Calculated properties

CdIn2S4 in Fd-3m; TASK; excess of the minimum direct energy gap over E_g (DFT, TASK functional): 0.14 eV
Cd1 O1 S1 Sr1 in #186; TASK; excess of the minimum direct energy gap over E_g (DFT, TASK functional): 0.00 eV
Ag1 O1 Te1 Y1 in #129; TASK; excess of the minimum direct energy gap over E_g (DFT, TASK functional): 0.06 eV
zinc blende gallium arsenide; TASK; excess of the minimum direct energy gap over E_g (DFT, TASK functional): 0.00 eV